{"compound": "Cs2AuF6", "space_group": "C2/m", "method": "r²SCAN", "calculated direct gap E_g^dir [eV]": 1.26, "bandgap calculated with spin–orbit coupling (SOC) [eV]": 1.20}